Calculated properties

Crystal  Space group  Theory  Shear modulus G [GPa]  Modulus of elasticity in tension [GPa]
TiCuTlS$_{3}$  Cmcm, #63  r2SCAN+rVV10  32  80
HfTe  P4/nmm, #129  r2SCAN+rVV10  38  92
ordered Sc$_{0.5}$In$_{0.5}$N  Pna2$_{1}$, #33  r²SCAN  48  129
InPtGe  P4/nmm, #129  r²SCAN  28  78
ordered Mg$_{0.2}$Hg$_{0.8}$S  I-4m2, #119  r2SCAN+rVV10  14  40
La2ZnNiO6  R-3  r²SCAN  61  164
Nd$_{5}$Sb$_{3}$  P6$_{3}$/mcm, #193  r2SCAN+rVV10  36  92
TlHgBa$_{3}$  Cmcm, #63  r2SCAN+rVV10  10  26
Mo$_{2}$Hg$_{2}$O$_{7}$  P-1, #2  r²SCAN  27  67
Sc5O7  C2/m  r²SCAN  89  224
Sn$_{3}$Co$_{2}$La$_{9}$  P-3m1, #164  r²SCAN  23  59
FeCuNa$_{2}$O$_{4}$  P2/m, #10  r2SCAN+U  80  199
Ti2ReB2  P4/mbm  r²SCAN  203  484
AgC$_{2}$O$_{2}$  P2$_{1}$/c, #14  r2SCAN+rVV10  12  32
Ti$_{4}$FeMgO$_{10}$  Amm2, #38  r²SCAN  70  186
HfK$_{2}$Te$_{3}$  C2/m, #12  r²SCAN  16  41
CdTi2O5  Cmcm  r²SCAN  52  142
aluminium sulfide  R-3c, #167  r²SCAN  60  151
Fe$_{8}$O$_{9}$  P-1, #2  r2SCAN+U  68  178
PdLa$_{2}$BaO$_{5}$  P4/mbm, #127  r2SCAN+rVV10  54  143
stannite-type ZnCu$_{2}$GeTe$_{4}$  -  PBEsol  24  64
InNi$_{6}$Cr  P4/mmm, #123  r²SCAN  81  211
Zn$_{4}$BaKAs$_{4}$  P4/mmm, #123  r2SCAN+rVV10  17  45
AlCo$_{2}$U$_{2}$  P4/mbm, #127  r²SCAN  33  91